In3GaAl2As2P4 [Cm, #8] was studied in r2SCAN+D3(BJ) (remark: doubtful: it includes the strain energy of another functional's geometry), where its ΔE_mix vs. Cm In3GaAl2As6 and Cm In3GaAl2P6 equals -0.136 meV per atom.
Within HSE06, In3GaAl2AsP5 [Cm, #8] is found to have a ΔE_mix vs. Cm In3GaAl2As6 and Cm In3GaAl2P6 of 7.035 meV per atom.